Simulation summary

I41/amd Mo2N(001) on I41/amd Mg2NF(001) by r2SCAN+rVV10 (remark: this method failed a lab check: work of separation) => work of separation 2.24 J/m^2
rhombohedral Bi2Se3(0001) covered by tetragonal K2PtCl4(100) by r2SCAN+rVV10 => work of separation 0.176 J/m^2, shortest interatomic distance across the interface 3.41 angstrom, dipole potential step across the interface -0.561 eV
P21 HfZrO4(001) [ferroelectric hafnia (100)] on Pbca HfO2(010) by r2SCAN+rVV10 => work of separation 3.76 J/m^2, shortest interatomic distance across the interface 2.00 angstrom, dipole potential step across the interface 0.402 eV
hexagonal BN(0001) covered by cubic YbPd(111) by r2SCAN+rVV10 (remark: this method failed a lab check: work of separation) => work of separation 0.490 J/m^2
W(110) [Im-3m] covered by hexagonal Pd2Ge(10-10) by r2SCAN+rVV10 => work of separation 4.24 J/m^2, shortest interatomic distance across the interface 2.57 angstrom, work function difference (Pd2Ge minus W) -0.315 eV
orthorhombic Bi2GeO5(110) covered by tetragonal KN3(112) by r2SCAN+rVV10 => work of separation 0.647 J/m^2, shortest interatomic distance across the interface 2.45 angstrom, dipole potential step across the interface -0.0238 eV
tetragonal CaO2(001) covered by cubic InP(110) by r2SCAN+rVV10 => work of separation 1.13 J/m^2, shortest interatomic distance across the interface 1.57 angstrom, dipole potential step across the interface 0.622 eV
cubic InP(110) covered by tetragonal BaCu2O2(001), coincidence cell 2 by r2SCAN+rVV10 => work of separation 1.00 J/m^2, shortest interatomic distance across the interface 2.06 angstrom, dipole potential step across the interface -1.36 eV